Simulation summary

Task: estimate the CCSD(T)//ωB97X-D3(BJ) result for the dissociative attachment process e + OsOCl₂ → Cl⁻ + OsOCl in the gas phase (remark: not checked against measurements; some of this molecule's thresholds have a large triples correction; includes a large, rough spin-orbit shift).
Answer: thermodynamic threshold (T = 0 K) 0.14 eV